First-principles data

interstitial H in a TiN(001)/a-ZrO$_2$/TiN(001) stack with an excess of 5.2 O per nm², 2.7 Å inside the electrode from interface 1, 8.6×10¹³ per cm²; DFT-HSE06 (remark: one site in one model; not checked against measurements); E^f at E$_F$ of the metal electrode, vs. H$_2$ molecules: 2.41 eV
ScAl (Pm$\bar{3}$m), Os diffusion via vacancies, starting from Os on Sc's site and a vacancy of Sc, whose lowest pair has Os moved to Al's site; RPBE on r2SCAN geometries (remark: not checked against measurements; activation energies built on it missed their lab check); E$_m$ (3D): 1.59 eV; highest transition-state energy among the impurity hops, referenced to the ground-state impurity–vacancy complex: 1.59 eV
single layer SnGeS$_2$ of SnS type (upper: Ge and S, lower: Sn and S), relaxed from a polar start; PBEsol with spin-orbit coupling (remark: not checked against measurements); computed band gap E$_g$: 1.21 eV
outward migration of atomic boron at the aluminum-terminated (110) surface of Al$_3$Ti, 1.4 B atoms/nm², from its most stable site 2.15 to 5 Å deep to that up to 2.15 Å deep; r2SCAN+rVV10 on rescaled rev-vdW-DF2 geometries (remark: not checked against measurements); zero-point-exclusive overall barrier height: 1.33 eV